Simulation summary

Calculations on an H atom (of a hydroxyl; nearest O at 0.989 and 1.70 Å; its O has Zn at 1.92 Å (which has 3 O), Zn at 2.15 Å (5 O), In at 2.18 Å (7 O)) at interstitial H (charge -1; as a hydroxyl; nearest metals Zn at 2.5 Å, Zn at 2.6 Å, In at 2.6 Å, In at 2.8 Å and Ga at 2.9 Å) in InGaZnO4 (amorphous) with LAK on r²SCAN geometries (remark: such values missed their lab check, which had only other elements; a learned potential made the glass; metals trap two of the electrons, and in HSE06 such forms are almost never as stable as charge +1; includes a lasting rearrangement of the glass) yield a nuclear quadrupole coupling constant C_Q of ²H of 0.214 MHz and a quadrupole asymmetry parameter η of 0.06.